First-principles data

With HISS, we obtain for a Si dangling bond (backed by two Si and one Ge, a model of the Pb1 centre) with added Cl near the interface of SiO2 on Si0.75Ge0.25(001) with the in-plane lattice parameter of the Si0.75Ge0.25 fixed to that of Si (within Si0.75Ge0.25, 1.0 Å from interface no. 1) (remark: one site in one model; the site was built around H, so may be tight; a lower structure may be missing; its depth differs with its charge; not checked against measurements) an energy released on binding a free Cl atom, with the defect in charge state 0 both before and after of 3.09 eV, a Cl binding energy Eb (free-atom reference, EF at the Si0.75Ge0.25 VBM, positive = bound) of 3.09 eV, a Cl binding energy Eb (free-atom reference, positive if bound, EF at Si0.75Ge0.25 midgap) of 3.09 eV and a Cl removal energy referenced to the free atom at EF = Ev + Eg of Si0.75Ge0.25 (positive if bound) of 3.03 eV.

Calculations on an O vacancy plus Cl close to the interface between monoclinic-phase HfO2(001) and amorphous SiO2 (0.7 Å from interface 1 in m-HfO2) with HISS (remark: one site in one model; the defect moves or rebonds away from this site; not checked against measurements) yield an energy released on binding a free Cl atom, with the defect in charge state +1 both before and after of 3.02 eV, a binding energy (positive if bound) relative to a free Cl atom (Fermi level at the VBM of monoclinic HfO2) of -1.45 eV and a binding energy (positive if bound) relative to a free Cl atom (Fermi level at mid-gap of monoclinic HfO2) of 1.81 eV.